Slip by 1/2[11̄0] on the (111) plane in cubic AlAs [F4̄3m] (shuffle plane, 3% compression along the slip-plane normal, work done against that constant stress included) was studied in LDA on r²SCAN geometries (remark: not checked against measurements), where its unstable stacking fault energy γ_usf with relaxation only normal to the slip plane equals 1044 mJ/m².
the Σ83 (735)[11-2] symmetric tilt grain boundary in CsCl-type IrAl was studied in r²SCAN, where its largest interstitial void radius, measured to the nearest nucleus equals 2.16 Å.
Within B2GP-PLYP-D3(BJ)//ωB97X-D3(BJ), the electron-induced loss of a singly charged bromine cation from gas-phase MoBr(CO)₂ leaving neutral Mo(CO)₂ and 2 free electrons (remark: not checked against measurements; a ground state's spin is unsure) is found to have a 0 K thermochemical threshold energy of 15.30 eV.
Within LAK with a full core hole on r²SCAN geometries, an O atom (neighbours In at 2.08 Å (which has 6 O), In at 2.12 Å (5 O), In at 2.17 Å (5 O)) in amorphous mixed oxide of indium, gallium and zinc in the atomic proportions 10:1:1 (undefected host, quenched structure no. 4, broadening width 1 eV, energies corrected to reproduce the experimental peak in ZnO) (remark: such values missed their lab check; a learned potential made the glass) is found to have a photon energy at which the O K-edge absorption cross section first reaches 0.25 Mb of 530.81 eV, a spectral centroid Ec of the oxygen K-edge absorption in the range 528 to 548 eV of 538.32 eV, an O K-edge XAS peak position (1st of 5 peaks) of 532.4 eV, a position of the 2nd of 5 oxygen K-edge absorption peaks of 536.8 eV, an energy of the 3rd of 5 absorption maxima at the oxygen K edge of 539.7 eV and a location of the 4th of 5 maxima in the O K-edge absorption cross-section of 542.1 eV.